Formula; System; Method; Remark; Nearest-neighbor distance from the molecule's Hf to inhibitor C [Å]; Nearest-neighbor distance from the molecule's Hf to surface Ru [Å]; Height of the precursor Hf atom above the topmost heavy atom of the undisturbed layer [Å]; Bader charge of the adsorbate [e]
bare Ru(0001); "HfCl4 adsorbed on a full inhibitor layer of benzenethiol (bound by PhSH → C6H5* + S* + ½ H2; 1.9 per nm²), 1.57 nm² cell"; r2SCAN+rVV10; the inhibitors move aside, over an unknown barrier; 2.50; 2.67; 0.0; -0.31